With DFT-r2SCAN, we obtain for Sc2Co2Ga10H (Fmm2) (no spin) a density of 6.70 g/cm³, a cohesive energy of 3.55 eV/atom and a states at Fermi level of 0.274 per eV per atom.
Calculations on hexagonal CsTe₃Zr₂ (#187) with DFT-r2SCAN yield a density of 6.14 g/cm³, an energy above competing phases of 109 meV/atom, a cohesive energy of 4.20 eV/atom and a states at Fermi level of 0.30 per eV per atom.
Experimentally, Cu3KS2 (C2/m) has a density of 4.46 g/cm³ (CsAg3S2 type, X-ray density, X-ray diffraction). With DFT-r2SCAN, we obtain for monoclinic Cu₃KS₂ (#12) a density of 4.58 g/cm³, an energy above competing phases of 23 meV/atom and a cohesive energy of 3.65 eV/atom.
When NTa (Fm-3m) is measured, the density is 15.6 g/cm³ (δ, fcc). When NTa (hexagonal, P-62m) is measured, the cohesive energy is 7.8 eV per atom (atomization enthalpy at 298 K, thermochemical cycle). With r2SCAN+rVV10, we obtain for delta-NTa (#225) a density of 15.34 g/cm³, an energy above competing phases of 384 meV/atom, a cohesive energy of 7.61 eV/atom and a states at Fermi level of 0.36 per eV per atom.
Calculations on rhombohedral Hf₄In₃N₃ (#166) with DFT-r2SCAN yield a density of 11.29 g/cm³, an energy above competing phases of 62 meV/atom, a cohesive energy of 5.88 eV/atom and a states at Fermi level of 0.27 per eV per atom.
In the lab, LiPO3 (phase not stated) shows a density of 2.461 g/cm³. With DFT-r2SCAN, we obtain for LiPO3 (R3c) a density of 3.98 g/cm³, an energy above competing phases of 471 meV/atom and a cohesive energy of 4.68 eV/atom.
Calculations on CaZn26OS26 (P1) with DFT-r2SCAN yield a density of 4.08 g/cm³, an energy above competing phases of 24 meV/atom and a cohesive energy of 3.26 eV/atom.
With DFT-r2SCAN, we obtain for tetragonal Ge₂Pd₂Th (#139) a density of 10.35 g/cm³, an energy above competing phases of -52 meV/atom, a cohesive energy of 5.21 eV/atom and a states at Fermi level of 0.41 per eV per atom.
When Na2O (Fm-3m) is measured, the density is 2.39 g/cm³ (fluorite, X-ray) and the cohesive energy is 210.3 kcal/mol (experimental atomization energy per formula unit). Calculations on Na2O (Fm-3m) with DFT-r2SCAN yield a density of 2.48 g/cm³, an energy above competing phases of -383 meV/atom and a cohesive energy of 3.02 eV/atom.
With DFT-r2SCAN, we obtain for rhombohedral Cd₅N₃Ti₄ (#160) a density of 7.50 g/cm³, a cohesive energy of 4.22 eV/atom and a states at Fermi level of 0.409 per eV per atom.
With r2SCAN+D4, we obtain for trigonal HfI₂O₄Sc₂ (#164) a density of 6.31 g/cm³.
With r2SCAN+rVV10, we obtain for monoclinic S₄TiV (#12) a density of 3.41 g/cm³, an energy above competing phases of 34 meV/atom, a cohesive energy of 4.95 eV/atom and a states at Fermi level of 0.30 per eV per atom.
Calculations on tetragonal Br₂CsF (#123) with DFT-r2SCAN yield a density of 3.85 g/cm³.
Calculations on ZrTa3C4 (R-3m) with DFT-r2SCAN yield a density of 12.28 g/cm³, an energy above competing phases of 4 meV/atom, a cohesive energy of 8.29 eV/atom and a states at Fermi level of 0.28 per eV per atom.
Calculations on tetragonal Al₂BaTe₄ (#125) with r2SCAN+rVV10 yield a density of 4.75 g/cm³, an energy above competing phases of -69 meV/atom and a cohesive energy of 3.88 eV/atom.
Calculations on BaTi3S6 (P-31m) with DFT-PBE yield a density of 3.31 g/cm³, an energy above competing phases of 4 meV/atom, a cohesive energy of 5.19 eV/atom and a states at Fermi level of 0.55 per eV per atom.
With DFT-r2SCAN, we obtain for AcPdGe (P-6m2) a density of 9.02 g/cm³, an energy above competing phases of -42 meV/atom, a cohesive energy of 4.80 eV/atom and a states at Fermi level of 0.79 per eV per atom.
With DFT-r2SCAN, we obtain for monoclinic Ba₂Ga₂IrPt (#4) a density of 8.31 g/cm³, an energy above competing phases of 16 meV/atom, a cohesive energy of 4.49 eV/atom and a states at Fermi level of 0.51 per eV per atom.
With r2SCAN+rVV10, we obtain for orthorhombic La₂S₂Te (#71) a density of 4.36 g/cm³, an energy above competing phases of 105 meV/atom and a cohesive energy of 5.65 eV/atom.
With DFT-PBE, we obtain for cubic LiPt₃ (#221) a density of 16.83 g/cm³, an energy above competing phases of -48 meV/atom, a cohesive energy of 4.98 eV/atom and a states at Fermi level of 0.57 per eV per atom.
With r2SCAN+rVV10, we obtain for cubic Ru₂SbSc (#225) a density of 9.68 g/cm³, an energy above competing phases of -109 meV/atom, a cohesive energy of 5.77 eV/atom and a states at Fermi level of 0.04 per eV per atom.
Calculations on CaAuP (P63/mmc) with r2SCAN+rVV10 yield a density of 7.24 g/cm³, an energy above competing phases of -90 meV/atom, a cohesive energy of 4.19 eV/atom and a states at Fermi level of 0.06 per eV per atom.
Experiment gives S2Zr (P-3m1) a density of 3.87 g/cm³ (C6 (CdI2 type), 298 K) and a cohesive energy of 5.98 eV per atom (heats of formation). Calculations on 1T-S₂Zr with r2SCAN+rVV10 yield a density of 3.76 g/cm³ and a cohesive energy of 5.84 eV/atom.
Calculations on Cs2BeGeO4 (F-43m) with DFT-r2SCAN yield a density of 5.49 g/cm³, an energy above competing phases of 69 meV/atom and a cohesive energy of 4.65 eV/atom.
Calculations on Rb2B9C2N7 (Cmcm) with DFT-r2SCAN yield a density of 2.24 g/cm³, an energy above competing phases of -62 meV/atom and a cohesive energy of 6.35 eV/atom.
Calculations on Cs2SrF4 (I4/mmm) with r2SCAN+rVV10 yield a density of 4.36 g/cm³ and a cohesive energy of 4.48 eV/atom.
With r2SCAN+rVV10, we obtain for tetragonal CuGaMg₂Se₄ (#121) a density of 4.35 g/cm³, an energy above competing phases of 42 meV/atom and a cohesive energy of 3.68 eV/atom.
With DFT-r2SCAN, we obtain for monoclinic MoOsRhV (#10) a density of 12.95 g/cm³, an energy above competing phases of 117 meV/atom, a cohesive energy of 6.14 eV/atom and a states at Fermi level of 0.84 per eV per atom.
Calculations on trigonal AlHSiSr (#156) with r2SCAN+rVV10 yield a density of 3.15 g/cm³, an energy above competing phases of -57 meV/atom and a cohesive energy of 3.75 eV/atom.
Calculations on NaLu2Os (Fm-3m) with r2SCAN+rVV10 yield a density of 11.47 g/cm³, an energy above competing phases of 254 meV/atom, a cohesive energy of 4.71 eV/atom and a states at Fermi level of 0.84 per eV per atom.
In the lab, Cl3KMg (Pnma) shows a density of 2.34 g/cm³ (orthorhombic perovskite, single crystal, direct density measurement). Calculations on orthorhombic Cl₃KMg with r2SCAN+rVV10 yield a density of 2.27 g/cm³, an energy above competing phases of 23 meV/atom and a cohesive energy of 3.60 eV/atom.
Calculations on monoclinic KO₅TeV (#14) (no spin) with DFT-r2SCAN yield a density of 3.73 g/cm³ and a cohesive energy of 4.72 eV/atom.